When the neutral point defect V_W in B2 W₀.₅Mo₀.₅ (space group Pm3̄m, no. 221) (32-atom host supercell, W-rich regime) is calculated with revTPSS (remark: doubtful: it includes the strain energy of another functional's geometry), the defect formation energy is 3.74 eV.
When a neutral Ta-on-Co antisite (8-fold site) in Sc3TaCo4 (space group P4/mmm) (32-atom cell) is calculated with DFT-r2SCAN, the mean outward shift of the defect site's first shell of neighbours is 0.092 Å and the largest shift of a host atom is 0.108 Å.
We ran SevenNet-l3i5 (machine-learned potential) on MgRuNiAl (space group F-43m) and found that its energy of formation is -0.39 eV/atom.
We ran DFT-PBEsol on monoclinic Pt₂Pd₅ (space group C2/m, no. 12) (remark: without LO-TO splitting) and found that its top optical phonon is 215 cm-1.
When the point defect Ge_Ga (site 2 of 5) in trigonal Ga₅AlAsSb₅ (space group P3m1, no. 156) (substitution level 1/15) is calculated with GAM, the calculated gap between filled and empty levels is 0.000 eV.
When I substituting for S (site 2 of 3) in Pb6S5Se (space group P-3m1) (1 in 15) is calculated with r2SCAN+rVV10, the substitution energy is 0.79 eV.
When the (001) surface plane of cubic BaCuAs (space group P2₁3, no. 198) (16.5 Å thick layer) is calculated with AM05, the electron affinity is 1.64 eV.
When trigonal LaNi₄B (space group P3̄1m, no. 162) is calculated with DFT (LDA), the density of states within about 0.4 eV of the Fermi level is 0.573 states/eV per atom.
We ran DFT-PBEsol on triclinic Fe₅Ni (space group P1̄, no. 2) (remark: doubtful: it relaxed to a cell whose proportions differ from the given one's by over 8%) and found that its net moment is 2.19 μB/atom.
We ran DFT-HSE06 on monoclinic CaGe₃S₄ (space group Pm, no. 6) and found that its calculated widest gap near the Fermi level is 1.089 eV and its calculated gap between filled and empty levels is 1.089 eV.
When a free-standing 2D crystal of monoclinic Mo₂S₂SeTe (space group Cm, no. 8) (1 layer thick) is calculated with HSE06+D3, the cleavage energy is 0.35 J/m2.
When the neutral point defect v_V in trigonal Ta₅VCN₅ (space group P3m1, no. 156) (48-site supercell, all Δμ = 0 relative to the elemental phases) is calculated with DFT-r2SCAN, the defect formation energy is 3.85 eV.
We ran DFT-r2SCAN on the (10-10) surface of KBiTe2 (space group R-3m) (3.9 Å film) and found that its work function is 4.22 eV.
We ran r2SCAN+SOC on Zn substituting for Au (next to 8 Au and 4 Nb) in NbAu3 (space group P4/mmm) (1 in 24) and found that its density of states within about 0.4 eV of the Fermi level is 0.530 states/eV per atom.
We ran TM on the point defect Mn_Zn in zinc-blende ZnS (space group F4̄3m, no. 216) (substitution level 1/16) and found that its net spin moment of the cell is 5 μB and its largest spin moment on one atom is 4.281 μB.
When the neutral point defect Bi_Hf in orthorhombic HfTiBi (space group Pnma, no. 62) (24-site supercell) is calculated with SOGGA11, the density of states within about 0.4 eV of the Fermi level is 0.827 states/eV per atom.
When orthorhombic CuGe₂As₃ (space group Imm2, no. 44) is calculated with PET-OMAD-S (machine-learned potential), the volume is 21.8 Å³/atom.
We ran DFT-HSE06 on orthorhombic ordered Ta₀.₂₅Nb₀.₇₅O₂ (space group Immm, no. 71) and found that its density of states within about 0.4 eV of the Fermi level is 0.150 states/eV per atom.
We ran DFT-r2SCAN on monoclinic Ba₂Sr₃Ca₄ (space group C2/m, no. 12) and found that its density of states within about 0.4 eV of the Fermi level is 1.298 states/eV per atom.
We ran PBEsol+DMFT on HfRhGe (space group P-62m) and found that its calculated band gap is 0.00 eV.
When the (110) surface plane of monoclinic Sr₂Zr₃O₈ (space group C2/m, no. 12) (11.2 Å thick layer) is calculated with r2SCAN+D3(BJ), the electron affinity is 1.49 eV.
When the (112̄0) surface plane of trigonal BaRhBiO₆ (space group P312, no. 149) (8.1 Å thick layer) is calculated with SevenNet-l3i5 (machine-learned potential), the surface energy is 0.71 J/m2.
We ran r2SCAN+SOC on the point defect Li_Pd in fcc Pd (substitution level 1/27) (remark: doubtful: it includes the strain energy of another functional's geometry) and found that its substitution energy is -1.14 eV.
When the neutral point defect V_Pt in tetragonal PtNiCu₂ (space group I4̄m2, no. 119) (32-site supercell) is calculated with DFT-r2SCAN, the density of states within about 0.4 eV of the Fermi level is 0.717 states/eV per atom, the spin polarisation near the Fermi level is -50.11 %, the net spin moment of the cell is 6.754 μB and the largest spin moment on one atom is 0.727 μB.